DFT (r2SCAN) run on MgCdO2 (R-3m), interstitial Be finished: volume that one added Be atom takes up = 17.3 Å³, change of the cell's net moment with one Be atom added = 0.00 μB
DFT (r2SCAN) run on cubic intermetallic Fe2CoSn (F-43m), Be at an interstitial site finished: volume that one added Be atom takes up = 11.5 Å³, change of the cell's net moment with one Be atom added = 0.25 μB